PBE+D3(BJ) predicts that neutral V_Se (site 4 of 4) in ordered W0.25Mo0.75SSe (#8) (24-atom cell) has a mean outward shift of the defect site's first shell of neighbours of -0.045 Å and a largest shift of a host atom of 0.063 Å.
DFT-r2SCAN gives neutral V_Ba in cubic perovskite BaMoO3 (35-atom cell) a mean outward shift of the defect site's first shell of neighbours of 0.017 Å and a largest shift of a host atom of 0.052 Å.
DFT-PBEsol predicts that neutral V_Cu in CuAl2 (#65) (36-atom cell) has a mean outward shift of the defect site's first shell of neighbours of -0.010 Å and a largest shift of a host atom of 0.084 Å.
DFT-r2SCAN predicts that a neutral Zr vacancy (site 1 of 2) in Hf2Zr3N5 (C2/m) (30-atom cell) has a mean outward shift of the defect site's first shell of neighbours of 0.085 Å and a largest shift of a host atom of 0.118 Å.
DFT-PBE predicts that a neutral O vacancy (2-fold site) in tetragonal PbTiO3 (P4mm) (under +0.5% of biaxial strain in the (001) plane, 30-atom cell) has a mean outward shift of the defect site's first shell of neighbours of 0.130 Å and a largest shift of a host atom of 0.210 Å.
DFT-PBE gives a neutral S vacancy in NaCrSSe (R3m) (28-atom cell) a mean outward shift of the defect site's first shell of neighbours of 0.164 Å and a largest shift of a host atom of 0.166 Å.
DFT-PBEsol gives neutral V_Mg in ordered Mg0.5Cd0.5SnO3 (#146) (40-atom cell) a mean outward shift of the defect site's first shell of neighbours of 0.120 Å and a largest shift of a host atom of 0.151 Å.
DFT-PBEsol predicts that neutral V_N (next to 2 Nb and 4 Zr) in ZrNbN2 (#51) (32-atom cell) has a mean outward shift of the defect site's first shell of neighbours of 0.026 Å and a largest shift of a host atom of 0.065 Å.
DFT-PBE gives neutral V_Mg in MgZn2O3 (#156) (under +0.75% of biaxial strain in the (0001) plane ({111} on the underlying cubic axes), 24-atom cell) a mean outward shift of the defect site's first shell of neighbours of 0.233 Å and a largest shift of a host atom of 0.247 Å.
PBE+D3(BJ) gives neutral Te_S (site 1 of 3) in Sb2STe2 (#1) (30-atom cell) a mean outward shift of the defect site's first shell of neighbours of 0.073 Å and a largest shift of a host atom of 0.167 Å.
DFT-PBEsol gives neutral V_Zr (4-fold site) in ordered Hf0.25Zr0.5Ti0.25O2 (#82) (24-atom cell) a mean outward shift of the defect site's first shell of neighbours of 0.344 Å and a largest shift of a host atom of 0.840 Å.
PBE+D3(BJ) gives a neutral Te vacancy in WMoS3Te (P3m1) (24-atom cell) a mean outward shift of the defect site's first shell of neighbours of -0.066 Å and a largest shift of a host atom of 0.089 Å.
rVV10 gives neutral V_Ge (site 3 of 4) in ordered Sn0.2Ge0.8S0.2Te0.8 (#8) (30-atom cell) a mean outward shift of the defect site's first shell of neighbours of 0.034 Å and a largest shift of a host atom of 0.155 Å.
DFT-PBE gives neutral V_Al (site 1 of 2) in GaAl2N3 (#146) (48-atom cell) a mean outward shift of the defect site's first shell of neighbours of 0.201 Å and a largest shift of a host atom of 0.245 Å.
DFT-PBEsol predicts that a neutral Zn vacancy in ZnO (F-43m) (32-atom cell) has a mean outward shift of the defect site's first shell of neighbours of 0.182 Å and a largest shift of a host atom of 0.182 Å.
DFT-PBE predicts that a neutral Cu-on-In antisite (site 2 of 2) in LiCuIn2Se4 (I-4) (32-atom cell) has a mean outward shift of the defect site's first shell of neighbours of -0.180 Å and a largest shift of a host atom of 0.185 Å.
DFT-PBE predicts that a neutral P vacancy (site 3 of 6) in InGa3Al2P6 (P3m1) (36-atom cell) has a mean outward shift of the defect site's first shell of neighbours of -0.160 Å and a largest shift of a host atom of 0.237 Å.
DFT-r2SCAN predicts that a neutral Ag-on-Al antisite (next to 12 Al) in AlAg (P4/mmm) (24-atom cell) has a mean outward shift of the defect site's first shell of neighbours of 0.002 Å and a largest shift of a host atom of 0.025 Å.
DFT-PBE gives neutral V_O in MgO (#166) (under -2.4% of biaxial strain in the (111) plane, 32-atom cell) a mean outward shift of the defect site's first shell of neighbours of 0.004 Å and a largest shift of a host atom of 0.008 Å.
DFT-PBE predicts that neutral Vac_O (site 1 of 3) in CaV2O6 (#12) (27-atom cell) has a mean outward shift of the defect site's first shell of neighbours of 0.117 Å and a largest shift of a host atom of 0.250 Å.
DFT-PBEsol gives neutral V_Sn in Ge5Sn (#10) (24-atom cell) a mean outward shift of the defect site's first shell of neighbours of -0.279 Å and a largest shift of a host atom of 0.415 Å.
DFT-PBE gives neutral V_N (site 5 of 6) in InAl2N3 (#8) (36-atom cell) a mean outward shift of the defect site's first shell of neighbours of 0.005 Å and a largest shift of a host atom of 0.273 Å.
DFT-PBEsol predicts that neutral V_As in RuAsP (#31) (24-atom cell) has a mean outward shift of the defect site's first shell of neighbours of 0.152 Å and a largest shift of a host atom of 0.304 Å.
DFT-r2SCAN predicts that neutral V_As (next to 1 Al and 3 Ga) in GaAl2As2Sb (#156) (24-atom cell) has a mean outward shift of the defect site's first shell of neighbours of -0.343 Å and a largest shift of a host atom of 0.952 Å.
DFT-PBE predicts that neutral V_Hg in HgAlInS2Se2 (#5) (35-atom cell) has a mean outward shift of the defect site's first shell of neighbours of -0.232 Å and a largest shift of a host atom of 0.331 Å.
DFT-PBEsol gives neutral Si_C (next to 3 Si and 1 Ti) in TiSiC2 (#186) (32-atom cell) a mean outward shift of the defect site's first shell of neighbours of 0.282 Å and a largest shift of a host atom of 0.724 Å.
PBE+D3(BJ) gives neutral V_W in ordered W0.5Mo0.5O2 (#187) (24-atom cell) a mean outward shift of the defect site's first shell of neighbours of 0.070 Å and a largest shift of a host atom of 0.121 Å.
rev-vdW-DF2 predicts that neutral V_W (next to 6 Te) in ordered W0.75Mo0.25Se1.25Te0.75 (#156) (36-atom cell) has a mean outward shift of the defect site's first shell of neighbours of -0.082 Å and a largest shift of a host atom of 0.103 Å.
DFT-PBEsol predicts that neutral V_C in CrMo3C2N2 (#187) (32-atom cell) has a mean outward shift of the defect site's first shell of neighbours of 0.040 Å and a largest shift of a host atom of 0.068 Å.
PBE+D3(BJ) predicts that neutral V_Mo (site 2 of 3) in ordered W0.25Mo0.75S1.5Se0.5 (#156) (36-atom cell) has a mean outward shift of the defect site's first shell of neighbours of -0.009 Å and a largest shift of a host atom of 0.181 Å.
DFT-PBEsol gives neutral V_P (next to 3 Al and 1 In) in InAl2P3 (#44) (30-atom cell) a mean outward shift of the defect site's first shell of neighbours of -0.202 Å and a largest shift of a host atom of 0.569 Å.
DFT-r2SCAN predicts that neutral V_Ti in D019 Ti3Ga (#194) (24-atom cell) has a mean outward shift of the defect site's first shell of neighbours of -0.037 Å and a largest shift of a host atom of 0.172 Å.